Calculated properties

PBEsol predicts that Ga5AlN5Sb in P3m1 has a lowest optical phonon at the zone centre (negative if imaginary) of 25.36 cm⁻¹.
MACE-MPA-0+D3(BJ) (machine-learned potential) gives Ga2AlP3 in P3m1 (-1.2% biaxial strain in the (0001) plane) a lowest optical phonon at the zone centre (negative if imaginary) of 47.47 cm⁻¹.
PBE+D3(BJ) gives wurtzite InP in P63mc (+2% biaxial strain in the (0001) plane, other dimensions held) a lowest optical phonon at the zone centre (negative if imaginary) of 51.78 cm⁻¹.
SevenNet-0 (machine-learned potential) predicts that In2AlAs2Sb in P3m1 (at 2 gigapascals) has a lowest optical phonon at the zone centre (negative if imaginary) of 33.41 cm⁻¹.
LDA gives In3AlO6 in R3 a lowest optical phonon at the zone centre (negative if imaginary) of 138.5 cm⁻¹, a mean electronic relative permittivity of 4.465, a long-wavelength refractive index (mean over directions) of 2.113 and a birefringence (extraordinary less ordinary index) of -0.059.
PBE predicts that CaMg2Sb2 in P-3m1 has a lowest optical phonon at the zone centre (negative if imaginary) of 74.81 cm⁻¹, a mean electronic relative permittivity of 10.67 and a long-wavelength refractive index (mean over directions) of 3.267.
r2SCAN+D3(BJ) gives InGaSe2 in R3m a lowest optical phonon at the zone centre (negative if imaginary) of 48.85 cm⁻¹.
PET-OMat-S (machine-learned potential) gives ZrNb2MoN4 in P3m1 a lowest optical phonon at the zone centre (negative if imaginary) of 111.2 cm⁻¹.
GFN1-xTB (tight binding) predicts that SiGe in Cm (-1.6% biaxial strain in the (010) plane) has a lowest optical phonon at the zone centre (negative if imaginary) of 73.46 cm⁻¹.
PBEsol gives MgCd3S2Se2 in P3m1 a lowest optical phonon at the zone centre (negative if imaginary) of 28.76 cm⁻¹.
PET-MAD-S 1.6+D3(BJ) (machine-learned potential) gives an isolated sheet of BiSbSe3 a lowest optical phonon at the zone centre (negative if imaginary) of 42.65 cm⁻¹.
MACE-MPA-0 (machine-learned potential) gives InSnTe2 in P4/mmm (-1% (001) biaxial strain) a lowest optical phonon at the zone centre (negative if imaginary) of 25.59 cm⁻¹.
rigid-ion Morse (force field) gives zincochromite (ZnCr2O4) (+1.2% (001) biaxial strain) (remark: not the ground state) a lowest optical phonon at the zone centre (negative if imaginary) of 153.1 cm⁻¹.
PET-MAD-S 1.6 (machine-learned potential) gives ZrTiPd2Sn2 in P-4m2 (at 6 gigapascals) a lowest optical phonon at the zone centre (negative if imaginary) of 102.7 cm⁻¹.
LDA gives TiS2 in P-3m1 a lowest optical phonon at the zone centre (negative if imaginary) of 186.9 cm⁻¹.
PBE predicts that cubic Li3Bi in Fm-3m has a lowest optical phonon at the zone centre (negative if imaginary) of 156.8 cm⁻¹.